Computed values

| Crystal | Symmetry | System | Functional | Remark | Result |
|---|---|---|---|---|---|
| diamond cubic elemental silicon | Fd-3m | Al–H complex (Al<sub>Si</sub>–H<sub>i</sub>) | HSE06 | - | pair binding energy for (Al<sub>Si</sub>-H<sub>i</sub>)<sup>×</sup> from Al<sub>Si</sub>′ + H<sub>i</sub><sup>•</sup> (positive if bound) 1.04 eV |
| hafnium(IV) oxide | Pca2<sub>1</sub> | Sr–Y complex (Sr<sub>Hf</sub>–Y<sub>Hf</sub>) | PBE0 | the host may rearrange around Sr_Hf–Y_Hf(+1); the host may rearrange around Sr_Hf(+1) | pair binding energy for (Sr<sub>Hf</sub>-Y<sub>Hf</sub>)<sup>•</sup> from Sr<sub>Hf</sub><sup>•</sup> + Y<sub>Hf</sub><sup>×</sup> (positive if bound) 0.43 eV |
| 2H-MoS2 | P63/mmc | Cl on S's site next to Re on Mo's site | HSE06 | the donor level of Re_Mo is probably too deep | pair binding energy for (Cl<sub>S</sub>-Re<sub>Mo</sub>)<sup>••</sup> from Cl<sub>S</sub><sup>•</sup> + Re<sub>Mo</sub><sup>•</sup> (positive if bound) -0.72 eV; pair binding energy for (Cl<sub>S</sub>-Re<sub>Mo</sub>)<sup>•</sup> from Cl<sub>S</sub><sup>×</sup> + Re<sub>Mo</sub><sup>•</sup> (positive if bound) 0.07 eV; pair binding energy for (Cl<sub>S</sub>-Re<sub>Mo</sub>)<sup>×</sup> from Cl<sub>S</sub><sup>×</sup> + Re<sub>Mo</sub><sup>×</sup> (positive if bound) 0.49 eV |
| α-quartz SiO2 | P3221 | C on Si's site next to Mg on Si's site | r2SCAN | C_Si–Mg_Si(+2) can rearrange into a lower defect; the host may rearrange around C_Si–Mg_Si(+2); C_Si–Mg_Si can rearrange into a lower defect; the host may rearrange around Mg_Si(+1); a lower state of Mg_Si(+1) may be missing | pair binding energy for (C<sub>Si</sub>-Mg<sub>Si</sub>)<sup>••</sup> from C<sub>Si</sub><sup>•</sup> + Mg<sub>Si</sub><sup>•</sup> (positive if bound) 1.35 eV |